DFT results

F-covered Ti(0001) (0.8 F atoms per nm² on the terrace), etch step *TiF2 + *F → TiF3(g) (the Ti is an adatom, and takes F from the terrace), lateral cell area of 1.19 nm²; rev-vdW-DF2//r²SCAN+rVV10 (remark: not checked against measurements; its electronic state is in doubt; r2SCAN+rVV10's magnetism here may be an artefact); activation barrier 0.67 eV; reverse barrier (from an intermediate) 0.06 eV
amorphous SiO2 with 4.1 OH per nm², carrying the product of O-H* + RuCp2 → O-Ru(C5H5)* + CpH, H2 adsorbed, 1.45 nm² periodic slab, gas held at 10 Pa; transition-state theory on HSE06-D3(BJ)//r²SCAN+rVV10 (remark: not checked against measurements; one patch of a glass that a learned potential made; the precursor's own reaction is doubtful; the slab has a lower form); log10 of the equilibrium fractional coverage by the intact molecule, ignoring reactions (250 °C) -7.3
amorphous In-Ga-Zn oxide (In:Ga:Zn = 1:1:2), Ga atom (with a share of the trapped electrons; neighbours O at 1.83, 1.85 and 1.87 Å; nearest metal Ga at 2.56 Å; 1.56 Å from the defect) at an O vacancy (charge 0; the missing O was bonded to 1 In and 2 Ga; nearest metals Ga at 1.5 Å, Ga at 1.6 Å, In at 2.3 Å, Zn at 3.1 Å and Ga at 3.4 Å); DFT-r2SCAN (remark: such values missed their lab check; a learned potential made the glass; the sign means little, as η is near 1); quadrupole coupling C_Q of ⁷¹Ga 8.4 MHz; field-gradient asymmetry η 0.91
single gas-phase pair of neutral C and Ni atoms, lowest electronic state identified; scalar-relativistic r²SCAN; energy of the next electron configuration found above the lowest (1.1 Å apart) 0.09 eV; energy of the next electron configuration found above the lowest (1.2 Å apart) 0.04 eV; energy of the next electron configuration found above the lowest (1.3 Å apart) 0.15 eV; energy of the next electron configuration found above the lowest (1.4 Å apart) 0.23 eV
M-phase (P21/c) HfO<sub>2</sub> (100) film with 4 layers of metal ions and vacuum on both sides, without adsorbed species; PBEsol on r²SCAN+rVV10 geometries (remark: not checked against measurements); surface energy (mean of both faces) 1.8 J/m2; energy relative to the bulk monoclinic (P21/c) phase 767.9 meV per cation; magnitude of the difference between its faces' vacuum levels 0.00 eV
SiH<sub>2</sub>Cl<sub>2</sub> adsorbed on the fluorinated wurtzite ZnO(10-10) surface with a surface F density of 11.9 nm⁻², coverage 0.75 × 10¹⁴ cm⁻², molecular state; r²SCAN+rVV10 (remark: the surface is metastable, as it has a lower form; at best metastable, as a reacted form is lower in r2SCAN+rVV10); deformation energy of the surface 0.08 eV; deformation energy of the adsorbate 0.01 eV; interaction energy of the deformed adsorbate and surface -0.64 eV; nonlocal dispersion term of the adsorption energy -0.31 eV; zero-point energy change on adsorption 0.02 eV; highest harmonic wavenumber of the adsorbate 2298 cm-1
interstitial Be solute atom in hydrogenated amorphous silicon carbonitride SiCN:H (39% H), q = 0, ensemble mean over amorphous models, lowest-energy site in each; DD-PBE0 on r²SCAN geometries (remark: not checked against measurements; the glass is a bond-switching model); solution energy (against a free Be atom) -3.81 eV
Al2O3 on In0.5Ga0.5As(110), Al atom (bonded to 4 O at 1.69 to 1.90 Å; 6.0 Å into the amorphous Al2O3 from the interface) in a stack; PBEsol ΔSCF on HSE06 geometries (remark: atoms' shifts narrowly missed their lab check; one small model of the interface; the alloy is an ordered stand-in; the frozen core made Al's shifts 12% off in test molecules); core-level Al 2p binding-energy shift (relative to the mean line inside the amorphous Al2O3) -0.39 eV; initial-state part of the Al 2p shift (relative to the mean line inside the amorphous Al2O3) -0.48 eV; final-state (screening) part of the Al 2p shift (relative to the mean line inside the amorphous Al2O3) 0.09 eV
amorphous indium zinc oxide with an atomic In:Zn ratio of 1:1, O atom (bonded to 1 In and 3 Zn at 1.93 to 2.22 Å), melt-quench model no. 3, without defects; HSE06 on r²SCAN geometries (remark: such values missed their lab check; a learned potential made the glass); quadrupole coupling C_Q of ¹⁷O -1.61 MHz
a free-standing (001) film of 4 cation layers cut from antipolar orthorhombic (Pbca) Hf0.5Zr0.5O2, indexed on a 10.0 × 5.2 × 5.1 Å cell, Hf and Zr in alternate planes, bare; r²SCAN+rVV10 (remark: not checked against measurements); mean bond length of O bound to 2 cations (at the surface) 2.00 Å; mean Bader charge of O bound to 2 cations (at the surface) -1.26 e; mean bond length of O bound to 3 cations (at the surface) 2.12 Å; mean Bader charge of O bound to 3 cations (at the surface) -1.32 e; mean bond length of O bound to 4 cations (at the surface) 2.23 Å; mean Bader charge of O bound to 4 cations (at the surface) -1.36 e
clean Si(111)-2×2 with adatoms, band of the symmetric Sn-H stretch of SnH3 bonded to Si (one mode per cell) at the reacting site after the step SnH4(g) → SnH3* + H* (at an adatom and the nearest rest atom (bare Si and bare Si)), 1.5 nm² cell; DFT-PBEsol (remark: not checked against measurements; the product may have lower forms; rough, from few k-points); infrared intensity (per cell, summed over both in-plane directions) 0.3 km/mol
M-phase (P21/c) ZrO<sub>2</sub> (101) film with 12 layers of metal ions and vacuum on both sides, without adsorbed species; r²SCAN+rVV10 (remark: not checked against measurements); surface stress along the cell's 5.23 Å edge (positive if tensile) 1.43 N/m; surface stress perpendicular to the cell's 5.23 Å edge (positive if tensile) -0.59 N/m; magnitude of the shear surface stress along the cell's 5.23 Å edge 0.01 N/m
clean (0001)-oriented ruthenium surface, one impact of a neutral 25 eV Ar atom, normal incidence, aimed 0.1 Å from the topmost Ru atom, impact parameters 0.10 Å to top-layer Ru and 1.48 Å to Ru lying 2.0 Å below the top, slab temperature 0 K, at maximum force on the projectile; DFT-r2SCAN (remark: not checked against measurements; one trajectory, not a mean); potential energy (relative to the slab at rest and the projectile far away) 18.84 eV
wurtzite BeO, stress-free, single domain; DFT (LDA) (remark: not checked against measurements); elastic constant C11 463 GPa; elastic constant C12 135 GPa; elastic constant C13 96 GPa; elastic constant C33 506 GPa; elastic constant C44 145 GPa
zircon (ZrSiO<sub>4</sub>), Au<sub>Si</sub> center; DFT-r2SCAN (remark: the spin is unsure); unpaired electrons (charge +1) 0.0; unpaired electrons (charge 0) 1; unpaired electrons (charge -1) 0.0; unpaired electrons (charge -2) 1; unpaired electrons (charge -3) 0.0; local moment on the Au atom (charge 0, in its PAW sphere) 0.27 μB
aqueous [Ta(SO<sub>4</sub>)(OH)<sub>3</sub>(H<sub>2</sub>O)<sub>2</sub>] complex, octahedral, singlet, ligand bound by 1 sulfuryl O; ligand, in any protonation state: sulfate; ωB97M-V/SMD//B3LYP-D4 with 12 explicit outer waters; total intrinsic atomic orbital charge on the outer waters 0.17 e